Simulation summary

Q: What does revTPSS give for Y2HfC3 [I4/mmm]?
A: The E$_{f}$ is -0.42 eV atom⁻¹.

Task: estimate the MACE-MPA-0 (machine-learned potential) result for Cs$_{2}$TlInBr$_{4}$ [P2/m].
Answer: E$_{f}$ -1.40 eV atom⁻¹